First-principles data

r2SCAN+rVV10 gives the (010) facet of PtCuO2 in Pmna a specific surface energy of 1.71 J m⁻².

r2SCAN predicts that BeSiN2 in P-4m2 has a mass density of 3.27 g/cm^3, an energy relative to competing phases of 9 meV atom⁻¹ and a cohesion energy of 5.90 eV/atom. As measured, BeSiN2 (wurtzite, P63mc) has a density of 3.24 g/cm³ (X-ray density).

r2SCAN predicts that the (10-1) facet of CuAgF5 in C2/c (remark: may be polar) has a specific surface energy of 0.47 J m⁻².

r2SCAN+rVV10 predicts that Ag2Te3 in Fdd2 has a magnetization M of 0.00 μB per atom.

r2SCAN predicts that hollandite V4KO8 has a formation enthalpy of -2.62 eV/atom.

r2SCAN predicts that Zr3Lu4O12 in P-1 has a volume of 12.7 Å³/atom.

r2SCAN gives Zn2PtCa2P3 in P63/mmc a bulk modulus K of 86 GPa.

r2SCAN+rVV10 predicts that InSi2P in P21/m (remark: without LO-TO splitting) has a highest phonon wavenumber at q = 0 (without LO–TO splitting) of 495 cm-1.

anisotropic Eliashberg theory in r2SCAN predicts that Hf6Se2S in P-3m1 has a r2SCAN superconducting critical temperature from the anisotropic Eliashberg equations of 0.0 K.

HSE06 predicts that Sn2Mg2AsP3 in C2 has a calculated band gap of 1.92 eV.

anisotropic Eliashberg theory in r2SCAN gives Y4N3 in I-43m (spin-orbit: if heavy) an anisotropic Eliashberg Tc with the r2SCAN functional (incl. SOC correction, if any) of 0.0 K.

r2SCAN gives the (010) facet of NbBi3O7 in P-1 a specific surface energy of 0.70 J m⁻².

r2SCAN+rVV10 gives the (02-21) facet of Rh2Pb3Se3 in R-3 a specific surface energy of 0.72 J m⁻².

HSE06, on the structure from r2SCAN+U, of the electrons alone, at long wavelengths gives CuTa2O6 in P21/c a refractive index of 2.215 and a n_max − n_min of 0.116.

r2SCAN gives Li3Ti5O8 in C2 a formation enthalpy of -2.81 eV/atom.

r2SCAN predicts that Ni4Co3Si13As in R3 has a magnetization M of 0.00 μB per atom.

r2SCAN predicts that Sc2B2Se in P-6m2 (spin-orbit: if heavy) has an electrical resistivity due to phonon scattering at 300 K in the direction of highest conductivity (r²SCAN plus any spin-orbit coupling correction) of 15.92 μΩ-cm, a resistivity anisotropy ρ_max/ρ_min (r2SCAN, with any spin-orbit correction) of 2.13, an electrical resistivity due to phonon scattering at 77 K in the Ziman approximation, using r2SCAN with any correction for spin-orbit interaction of 0.97 μΩ-cm, a temperature coefficient of the phonon-limited resistivity at 300 K (r2SCAN, with any spin-orbit correction) of 0.482 % per K, an electron transport relaxation time τ_tr at 300 K (Drude model, r2SCAN, incl. any SOC correction) of 13.9 fs and a plasma frequency ω_p (r²SCAN, with any spin-orbit correction) of 4.27 eV.

r2SCAN gives Co3Ge2 in Pnma a volume of 12.6 Å³/atom.

r2SCAN+rVV10 gives the (150) facet of Ga2CdHg3Mg2Cu2Te10 in C2 a specific surface energy of 0.40 J m⁻².

HSE06 predicts that Lu2IBr5 in C2 (temperature: 300) has a BTE-calculated κ_latt in the direction of easiest heat flow at 300 K (DFT-HSE06) of 0.67 W/(m K), an isotropic average of κ_l at 300 K in the absence of isotopic disorder (HSE06 Boltzmann transport calculation) of 0.61 W/(m K), a τ_4ph⁻¹/τ_tot⁻¹ for heat-carrying phonons at T = 300 K (HSE06, Boltzmann equation) of 23.8 %, a phonon MFP at 50% of cumulative κ_L at 300 K from the HSE06 Boltzmann transport equation of 33.9 nm, an aa component of the lattice thermal conductivity tensor at 300 K (phonon Boltzmann equation, DFT-HSE06) of 0.62 W/(m K) and a bb component of the lattice thermal conductivity tensor at 300 K (BTE with HSE06 force constants) of 0.58 W/(m K).

r2SCAN+rVV10 predicts that the (10-14) surface of CsK8Br in P3m1 has a specific surface energy of 0.16 J m⁻².

r2SCAN predicts that the (011) facet of calcium pyrotantalate in Imma has a specific surface energy of 1.42 J m⁻².

r2SCAN predicts that Heusler AlCu2Sc has a magnetization M of 0.00 μB per atom.

r2SCAN gives the (10-14) surface of Ba4Pt11In in R3m a specific surface energy of 1.01 J m⁻².